Computed values

Calculations on a bilayer of H-MoSeTe (Se-Mo-Te from the bottom) on H-MoSeTe (Te-Mo-Se from the bottom) midway between AbA BcB and AbA CaC stacking (stacking sequence read from the bottom up, capital letters denote anions) with optB86b-vdW (remark: not checked against measurements; sensitive to the choice of valence shells) yield an energy relative to AbA BcB stacking of 20.12 meV per unit cell and a spacing of the atomic planes bounding the van der Waals gap of 3.201 Å.
With r2SCAN+rVV10, we obtain for a parallel bilayer of H-WTe2 midway between AbA BcB and AbA CaC stacking (stacking sequence read from the bottom up, capital letters denote anions) (remark: not checked against measurements) an energy relative to AbA BcB stacking of 17.85 meV per unit cell and a spacing of the atomic planes bounding the van der Waals gap of 3.725 Å.
Calculations on a bilayer of MoSSe (Se-Mo-S from the bottom) on MoSSe (S-Mo-Se from the bottom) in AbA AbA stacking (at -4% biaxial strain, sites lettered from the bottom, anions in capitals) with rev-vdW-DF2 (remark: not checked against measurements; sensitive to the choice of valence shells) yield an energy relative to AbA BcB stacking of 57.60 meV per unit cell and a spacing of the atomic planes bounding the van der Waals gap of 3.794 Å.
With rev-vdW-DF2, we obtain for bilayer WSSe at the midpoint between AbA/BcB and AbA/CaC stacking (bottom layer Se-W-S, top layer S-W-Se, read upward) (with +4% biaxial strain applied, stacking notation starts at the bottom, capitals mark anions) (remark: not checked against measurements; sensitive to the choice of valence shells) an energy relative to AbA BcB stacking of 19.01 meV per unit cell and a spacing of the atomic planes bounding the van der Waals gap of 3.071 Å.
Calculations on a bilayer of H-MoSTe (S-Mo-Te from the bottom) midway between AbA BcB and AbA CaC stacking (stacking sequence read from the bottom up, capital letters denote anions) with optB86b-vdW (remark: not checked against measurements; rough, as the gap is nearly or fully closed; sensitive to the choice of valence shells) yield an energy relative to AbA BcB stacking of 26.99 meV per unit cell and a spacing of the atomic planes bounding the van der Waals gap of 3.334 Å.